First-principles data

Y₃InN₄ (space group I4/mmm, #139) / r2SCAN / formation energy from the elements -1.4 eV atom⁻¹
Rb₄Zn₆Ga₄SnSb₁₂ (space group I-43m, #217), temperature: 300 / Boltzmann equation in PET-MAD, on a structure that the potential relaxed and DFT didn't / κC/(κP + κC) at 300 K (phonon BTE, ML potential) 9.88 % / four-phonon scattering fraction for heat-carrying phonons at 300 K (BTE, MLIP) 12.0 % / κ-weighted median phonon MFP (MLIP, BTE, 300 K) 40.9 nm / BTE-calculated a-axis lattice thermal conductivity κL at T = 300 K using a machine learning potential (MLP) 1.77 W/m·K / bb component of the lattice thermal conductivity tensor at 300 K (BTE with MLIP force constants) 1.77 W/m·K / lattice thermal conductivity along the c axis at 300 K (BTE, MLIP) 1.77 W/m·K
BaMgSiS4 (space group Ama2) / r2SCAN / ρ 2.92 g cm⁻³ / formation energy with respect to competing phases 11 meV per atom / cohesion energy 4.49 eV atom⁻¹
Ge₃Si (space group I-42d, #122) / r2SCAN / ρ 4.63 g cm⁻³ / formation energy with respect to competing phases 7 meV per atom / cohesion energy 4.07 eV atom⁻¹